Calculated properties

GGA-PBEsol gives neutral v(N) (site 2 of 4) in monoclinic Hf4Zr3N7 (C2/m) (42-site supercell, all Δμ = 0 relative to the elemental phases) an energy of formation of 3.41 eV.